Co2Ni5Cu (Immm) was studied in r2SCAN meta-GGA, where its electronic density of states at the Fermi level N(E$_{F}$) equals 0.87 per eV per atom.
Within r2SCAN meta-GGA, cubic La$_{12}$Ni$_{6}$Sn (Im$\bar{3}$, no. 204) is found to have an electronic density of states at the Fermi level N(E$_{F}$) of 1.09 per eV per atom.
tetragonal WNi$_{5}$Zn$_{4}$ (P4/mmm, no. 123) was studied in r2SCAN meta-GGA, where its electronic density of states at the Fermi level N(E$_{F}$) equals 0.40 per eV per atom.
orthorhombic CaPdSi (Imm2, no. 44) was studied in r2SCAN meta-GGA, where its electronic density of states at the Fermi level N(E$_{F}$) equals 0.38 per eV per atom.
Mg3Ag2Zn2P4 (P-3m1) was studied in r2SCAN meta-GGA, where its electronic density of states at the Fermi level N(E$_{F}$) equals 0.090 per eV per atom.
V4Zn2CN (P-3m1) was studied in r2SCAN meta-GGA, where its electronic density of states at the Fermi level N(E$_{F}$) equals 0.41 per eV per atom.
Within r2SCAN meta-GGA, tetragonal CaNi$_{4}$AsP$_{2}$ (P4/mmm, no. 123) is found to have an electronic density of states at the Fermi level N(E$_{F}$) of 0.57 per eV per atom.
tetragonal Sc$_{2}$Mo (P4/nmm, no. 129) was studied in r2SCAN meta-GGA, where its electronic density of states at the Fermi level N(E$_{F}$) equals 0.76 per eV per atom.
Within r2SCAN meta-GGA, tetragonal CeIrIn$_{5}$ (P4/mmm, no. 123) is found to have an electronic density of states at the Fermi level N(E$_{F}$) of 0.50 per eV per atom.
Within r2SCAN meta-GGA, monoclinic Zr$_{2}$Ni$_{3}$Zn$_{9}$ (C2/c, no. 15) is found to have an electronic density of states at the Fermi level N(E$_{F}$) of 0.40 per eV per atom.
Within r2SCAN meta-GGA, tetragonal ordered BaZn$_{2}$In$_{0.5}$Ga$_{1.5}$ (P$\bar{4}$m2, no. 115) is found to have an electronic density of states at the Fermi level N(E$_{F}$) of 0.44 per eV per atom.
rhombohedral La$_{2}$CoNi (R3m, no. 160) was studied in r²SCAN+rVV10, where its electronic density of states at the Fermi level N(E$_{F}$) equals 0.91 per eV per atom.
Within r2SCAN meta-GGA, cubic Au (Fm$\bar{3}$m, no. 225) is found to have an electronic density of states at the Fermi level N(E$_{F}$) of 0.27 per eV per atom.
Within r²SCAN+U, triclinic Cr$_{5}$O$_{9}$ (P$\bar{1}$, no. 2) is found to have an electronic density of states at the Fermi level N(E$_{F}$) of 0.25 per eV per atom.
tetragonal Pd$_{9}$Ag$_{2}$Sn (P4/mmm, no. 123) was studied in r2SCAN meta-GGA, where its electronic density of states at the Fermi level N(E$_{F}$) equals 0.85 per eV per atom.
orthorhombic Nb$_{2}$WO$_{7}$F (Cmmm, no. 65) was studied in r²SCAN+U, where its electronic density of states at the Fermi level N(E$_{F}$) equals 0.16 per eV per atom.
Within r2SCAN meta-GGA, tetragonal Sr$_{2}$Sc$_{2}$Ge$_{2}$O (I4/mmm, no. 139) is found to have an electronic density of states at the Fermi level N(E$_{F}$) of 0.045 per eV per atom.
Within r2SCAN meta-GGA, monoclinic Ca$_{2}$In$_{3}$Si$_{2}$ (C2/m, no. 12) is found to have an electronic density of states at the Fermi level N(E$_{F}$) of 0.33 per eV per atom.
Within r2SCAN meta-GGA, tetragonal Pd$_{8}$Al$_{17}$Si$_{4}$ (I4$_{1}$/a, no. 88) is found to have an electronic density of states at the Fermi level N(E$_{F}$) of 0.27 per eV per atom.
Within r2SCAN meta-GGA, tetragonal Sc$_{2}$Ni$_{5}$GaB$_{2}$ (P4/mbm, no. 127) is found to have an electronic density of states at the Fermi level N(E$_{F}$) of 0.66 per eV per atom.
Within r²SCAN+rVV10, Ta2PdS6 (C2/m) is found to have an electronic density of states at the Fermi level N(E$_{F}$) of 0.072 per eV per atom.
tetragonal ordered FeCoNiGa$_{0.5}$Al$_{0.5}$ (P$\bar{4}$m2, no. 115) was studied in r2SCAN meta-GGA, where its electronic density of states at the Fermi level N(E$_{F}$) equals 0.46 per eV per atom.
rhombohedral ordered ScSe$_{0.5}$S$_{0.5}$ (R$\bar{3}$m, no. 166) was studied in r2SCAN meta-GGA, where its electronic density of states at the Fermi level N(E$_{F}$) equals 0.48 per eV per atom.
Within r2SCAN meta-GGA, orthorhombic Fe$_{2}$NiPt (Pmmm, no. 47) is found to have an electronic density of states at the Fermi level N(E$_{F}$) of 0.61 per eV per atom.